crystal  space group  case  theory  remark  result
NbC  Fm-3m  Ir on Nb's site  PBEsol on r2SCAN geometries  not checked against measurements; the ideal crystal is unstable in this method  solution energy of Ir relative to bulk Ir and bulk Nb 4.15 eV
SiO2-on-silicon system with (001) substrate orientation  -  Si atom (bonded to 1 O at 1.63 Å, 1 F at 1.77 Å and 2 Si at 2.32 Å; bonded to the added F; 1.1 Å into the Si from the interface) at a regular Si-Si bond with added F (charge +1; 0.2 Å into the amorphous SiO2 from the interface) in a stack  PBEsol ΔSCF on HSE06 geometries  atoms' shifts narrowly missed their lab check; one small model of the interface; the frozen core made Si's shifts 12% too large in test molecules  ΔE_B(Si 2p) relative to the same atom in the defect-free system 1.66 eV; initial-state component of the Si 2p CLS vs. the same atom in the defect-free cell 1.63 eV; final-state (screening) contribution to the Si 2p binding energy shift relative to the same atom in the defect-free structure 0.03 eV
SiH2(NEt2)2 adsorbed on bare β-Ga2O3(010)  -  coverage 0.49 per nm², reacted: split into SiC8H21N2 (on Ga and O) and H (on Ga), 1 Si-H bond opened  RPBE-D3//r2SCAN+rVV10  not checked against measurements; the surface is metastable, as it has a lower form; other products may be lower  energy change on reactive adsorption of the gas-phase molecule (negative if exothermic) -3.21 eV
SiF3I on Si-terminated ZrSi2(021) (cell axes c < a < b)  -  -  detailed balance with unit sticking on r2SCAN+rVV10//rev-vdW-DF2  the same calculation in rev-vdW-DF2 missed its lab check on binding energies  log10 of the rate constant for desorption in s⁻¹ at 200 °C 12.6; log10 of the rate constant for desorption in s⁻¹ at 300 °C 13.1; log10 of the rate constant for desorption in s⁻¹ at 400 °C 13.4